First-principles data

* monoclinic CaBi2O4 in #12: HSE06 enthalpy of formation -1.67 eV/atom
* BaSr3O4 in Pm-3m, P substituting for O (next to 6 Sr), 1 in 16: r2SCAN+D4 total spin moment ms of the cell 1 μB
* tetragonal Mg2Ir2Si in #127: optPBE-vdW mean density of states in a window of roughly ±0.4 eV centred on EF 0.425 states/eV per atom
* Mg3Pd12Ag in P4/mmm, neutral H interstitial, 32-atom cell, from the pure elements: OFR2 (remark: doubtful: it includes the strain energy of another functional's geometry) formation energy -0.36 eV
* monoclinic Mg9LaSc2 in #12, neutral V_{Mg} (10-fold site), 36-atom simulation cell: AM05 mean density of states in a window of roughly ±0.4 eV centred on EF 0.950 states/eV per atom
* tetragonal Nb5Cr4Fe in #123, (101) surface, thickness t = 12.0 Å: MGGAC vacuum work function 3.95 eV
* tetragonal Ru3RhAl4 in #139, (100) surface, thickness t = 10.5 Å: PBEsol vacuum work function 4.83 eV
* alpha-dimagnesium tricarbide, Re_{Mg}, with 12.5% rhenium: r2SCAN+D3(BJ) (remark: doubtful: the moment doesn't fit the electron count, so bands are partly filled on this k-mesh) total spin moment ms of the cell 0.825 μB, largest local magnetic moment (spin contribution) 0.299 μB
* orthorhombic Ba2Bi2O7 in #74, Cs_{Ba} (site 2 of 2), 1 of 8 replaced: PBEsol mean density of states in a window of roughly ±0.4 eV centred on EF 0.486 states/eV per atom
* tetragonal KInTe2 in #140, (100) surface, thickness t = 12.8 Å: HSE06 E_surf 0.15 J/m2
* ordered Hf0.5Zr0.5TaSi, slab cut parallel to the (100) plane, with a thickness of about 8 Å: vdW-DF-cx vacuum work function 3.73 eV
* tetragonal WMo6 in #139, Nb_{Mo} (site 3 of 3), with 8.33% niobium: r2SCAN mean density of states in a window of roughly ±0.4 eV centred on EF 0.543 states/eV per atom
* tetragonal SrAuF4 in #140, neutral Au_{i}, 24-atom simulation cell: optB88-vdW mean density of states in a window of roughly ±0.4 eV centred on EF 0.302 states/eV per atom
* orthorhombic NiTi2O5 in #63, (001) surface, thickness t = 9.8 Å: HISS ionization energy 7.19 eV
* orthorhombic Ti2Ni in #63, (110) surface, thickness t = 8.5 Å: LDA (remark: doubtful: it includes the strain energy of another functional's geometry) E_surf 2.35 J/m2
* orthorhombic ordered Mn2Ga0.5Al0.5 in #65, (100) surface, thickness t = 7.8 Å: SevenNet-l3i5 (machine-learned potential) E_surf 1.53 J/m2